Calculations on an In atom (bonded to 6 O; 3.66 Å from the defect) at an O vacancy (charge 0; the missing O was bonded to 2 Ga and 1 Zn; nearest metals Ga at 2.3 Å, Zn at 2.7 Å, Ga at 3.1 Å, Ga at 3.2 Å and Zn at 3.5 Å) in amorphous-phase InGaZnO4 with HSE06 on r2SCAN geometries (remark: such values missed their lab check, which had only other elements; a learned potential made the glass; includes a lasting rearrangement of the glass) yield a C_Q(¹¹⁵In) of 180 MHz.